DFT results

With GGA-PBEsol, we obtain for NaBaAgSnTe2S2 in C2, monoclinic (remark: doubtful: the cell and its end members may not have kept one structure) a ΔH_mix relative to NaBaAgSnS4 (I-4) and NaBaAgSnTe4 (I-4) of 18.56 meV per atom.